First-principles data

1. SiH2CH3–H bond-breaking step SiH3CH3* → SiH2CH3* + H* on Si-terminated NbSi2(10-12) with 3.9 N(CH3)2 nm⁻² preadsorbed, 1.53 nm² cell: r2SCAN+rVV10//rev-vdW-DF2 (remark: the same calculation in rev-vdW-DF2 missed its lab check on clean surfaces' barriers; the layer rearranges into a higher form than its reference, and a lower one may exist; any barrier to entering the layer is left out) saddle-point energy with respect to the gaseous reactant -0.12 eV
2. decomposition of adsorbed Mo(N(CH3)2)4 into Mo(CH3NCH2)(N(CH3)2)3* plus H* on molybdenum ((321) facet) preloaded with 6.6 CO per square nanometre, 1.67 nm² cell: RPBE//rev-vdW-DF2 saddle-point energy with respect to the gaseous reactant 1.27 eV, transition-state energy relative to that on the clean surface, both referenced to the gas phase 1.65 eV
3. TaBr4–Br bond-breaking step TaBr5* → TaBr4* + Br* on Al-terminated Al3Ta(110) with 3.6 CH3CH(CH2)CH3 nm⁻² preadsorbed, 1.4 nm² cell: rev-vdW-DF2 (remark: this method missed its lab check on clean surfaces' barriers; the layer rearranges into a higher form than its reference, and a lower one may exist; any barrier to entering the layer is left out) saddle-point energy with respect to the gaseous reactant 0.08 eV
4. the reaction Al(CH3CH(CH2)CH3)3* → Al(CH3CH(CH2)CH3)2* + CH3CH(CH2)CH3* on Al-terminated RuAl(100) precovered with 1.2 chd per nm², 1.61 nm² cell, chd: 1,3-cyclohexadiene: rev-vdW-DF2 (remark: this method missed its lab check on clean surfaces' barriers; the path may rise further; any barrier to entering the layer is left out; only an estimate, as no saddle converged) saddle-point energy with respect to the gaseous reactant -0.95 eV
5. the reaction SiHCl3* → SiCl3* + H* on Ru/Si-terminated CsCl-type RuSi(110) precovered with 2.1 tmm per nm², 0.97 nm² cell, tmm: trimethylenemethane: RPBE//rev-vdW-DF2 (remark: a lower path may have been missed; any barrier to entering the layer is left out) saddle-point energy with respect to the gaseous reactant 0.77 eV
6. the reaction Ru(CH2CHCHCH2)(PhEt)* → Ru(CH2CHCCH2)(PhEt)* + H* on Ru(10-15) precovered with 1.2 PhEt per nm², 1.69 nm² cell, PhEt: ethylbenzene: rev-vdW-DF2 (remark: this method missed its lab check on clean surfaces' barriers) saddle-point energy with respect to the gaseous reactant -4.30 eV
7. RhH(PF3)4* → Rh(PF3)4* + H* on Rh(111) precovered with 7.6 O/nm², 1.57 nm² cell: r2SCAN+rVV10//rev-vdW-DF2 (remark: the same calculation in rev-vdW-DF2 missed its lab check on clean surfaces' barriers; the layer has a lower arrangement that the search missed; the search may have missed a lower arrangement of the layer; the slab's lower magnetic state isn't used) saddle-point energy with respect to the gaseous reactant -0.14 eV
8. decomposition of SiBr2I2* into SiBr2I* and I* over Si/Ti-terminated TiSi2(131) in the C54 phase (lattice constants ordered a < b < c): rev-vdW-DF2 (remark: this method missed its lab check; it probably has a faster way to split; a reactant or product has no intact minimum; further bonds break past the saddle) saddle-point energy with respect to the gaseous reactant -2.78 eV
9. Si3H8* scission to SiH3SiHSiH3* + H* over Ni-terminated δ-phase Ni2Si (100) (lattice axes b < a < c) carrying 2.9 preadsorbed PF3 per nm², 1.05 nm² cell: rev-vdW-DF2 (remark: this method missed its lab check on clean surfaces' barriers; the layer rearranges into a higher form than its reference, and a lower one may exist) saddle-point energy with respect to the gaseous reactant -2.95 eV, transition-state energy relative to that on the clean surface, both referenced to the gas phase 0.05 eV
10. reaction Co(acac)3* → Co(CH3C(O)CHC(CH2)O)(acac)2* + H* on Co/Si-terminated CoSi(100) precovered with 2.6 CH3 per nm², 1.56 nm² cell, acac: acetylacetonate: r2SCAN+rVV10//rev-vdW-DF2 (remark: the same calculation in rev-vdW-DF2 missed its lab check on clean surfaces' barriers; any barrier to entering the layer is left out; the slab's lower magnetic state isn't used) saddle-point energy with respect to the gaseous reactant -1.60 eV
11. SiH2Cl2* scission to SiH2Cl* + Cl* on Si-terminated PtSi (011) (axis convention b < a < c) precovered by 17.7 Pt nm⁻², 1.58 nm² cell: optB88-vdW//rev-vdW-DF2 (remark: the same calculation in rev-vdW-DF2 missed its lab check on clean surfaces' barriers; the path may rise further; only an estimate, as no saddle converged; further bonds break past the saddle) saddle-point energy with respect to the gaseous reactant -0.62 eV
12. SiCl4* → SiCl3* + Cl* on a NiSi(111) slab (Ni/Si-terminated) with a preadsorbed EtCp coverage of 1.9 nm⁻², 1.54 nm² cell: RPBE//rev-vdW-DF2 saddle-point energy with respect to the gaseous reactant 1.24 eV
13. loss of one H atom from adsorbed CH3CH(CH3)OH to the Ir(111) surface, leaving CH3C(CH3)OH* and H*, at a PF3 precoverage of 2.9 per nm², 1.03 nm² cell: RPBE//rev-vdW-DF2 (remark: any barrier to entering the layer is left out) saddle-point energy with respect to the gaseous reactant 1.00 eV
14. RhCl(CO)2* → Rh(CO)2* + Cl* on Si-terminated RhSi(011) (MnP type, b < a < c) with 20.2 Rh nm⁻² preadsorbed, 1.58 nm² cell: rev-vdW-DF2 (remark: this method missed its lab check on clean surfaces' barriers; the surface itself rearranges) saddle-point energy with respect to the gaseous reactant -4.78 eV
15. reaction Co(Me-amd)2* → Co(CH3NC(CH2)NCH3)(Me-amd)* + H* on Si-terminated CoSi2(111) precovered with 6.1 I per nm², 1.49 nm² cell, Me-amd: N,N'-dimethylacetamidinate: RPBE//rev-vdW-DF2 (remark: the surface itself rearranges; the search may have missed a lower arrangement of the layer) saddle-point energy with respect to the gaseous reactant 2.66 eV
16. the reaction Si3H8* → SiH3SiH2SiH2* + H* on Si-terminated NiSi2(111) precovered with 5.2 CH2CHCH2 per nm², 1.15 nm² cell: RPBE//rev-vdW-DF2 (remark: the layer has a lower arrangement that the search missed; the surface itself rearranges; the search may have missed a lower arrangement of the layer; the barrier may be too low, as DFT didn't follow the whole path) saddle-point energy with respect to the gaseous reactant 3.42 eV
17. reaction AlH3(N(CH3)3)* → AlH3* + N(CH3)3* on Al/Cu-terminated θ-CuAl2(101): r2SCAN+rVV10//rev-vdW-DF2 (remark: the same calculation in rev-vdW-DF2 missed its lab check; the barrier may be far too high, as the path may not begin at the reactant's lowest pose; it probably has a faster way to split) saddle-point energy with respect to the gaseous reactant -0.60 eV
18. the reaction Si2H6* → SiH3SiH2* + H* on Si-terminated tetragonal WSi2(112) precovered with 16.9 F per nm², 1.24 nm² cell: rev-vdW-DF2 (remark: this method missed its lab check on clean surfaces' barriers; the layer has a lower arrangement that the search missed; the surface itself rearranges; counts from the reactant's rearranged layer; the top may be too high, as its layer is in a higher form than the reactant's; may include a further rebuilding of the surface) saddle-point energy with respect to the gaseous reactant 1.26 eV
19. the reaction AlH3(N(CH3)3)* → AlH3* + N(CH3)3* on Al-terminated Al3Ti(110) precovered with 17.9 Ti per nm², 1.4 nm² cell: RPBE//rev-vdW-DF2 (remark: the surface itself rearranges; the program warned about an electronic state; further bonds break past the saddle) saddle-point energy with respect to the gaseous reactant -2.72 eV, transition-state energy relative to that on the clean surface, both referenced to the gas phase -2.55 eV
20. transfer of one hydrogen atom from AlH(CH3)2* to the surface, leaving Al(CH3)2*, on Cl-modified NiAl(110) (Al/Ni-terminated, 7.5 preadsorbed Cl/nm²), 0.94 nm² cell: r2SCAN+rVV10//rev-vdW-DF2 (remark: the same calculation in rev-vdW-DF2 missed its lab check on clean surfaces' barriers; the saddle has no imaginary mode on a rigid slab; the saddle is mainly another motion than the bond's breaking) saddle-point energy with respect to the gaseous reactant -1.85 eV, transition-state energy relative to that on the clean surface, both referenced to the gas phase 0.19 eV
21. MoO2Br2* dissociation into MoOBr2* and O* on the Si-terminated (112) surface of tetragonal MoSi2 with 19.4 preadsorbed Mo atoms per nm², 1.24 nm² cell: optB88-vdW//rev-vdW-DF2 (remark: the same calculation in rev-vdW-DF2 missed its lab check on clean surfaces' barriers; the barrier may be far too high, as the path may not begin at the reactant's lowest pose) saddle-point energy with respect to the gaseous reactant -6.46 eV
22. SiF2I2* → SiFI2* + F* on Si-terminated HfSi(210) (b < c < a): r2SCAN+rVV10//rev-vdW-DF2 (remark: the same calculation in rev-vdW-DF2 missed its lab check; it probably has a faster way to split) saddle-point energy with respect to the gaseous reactant -0.98 eV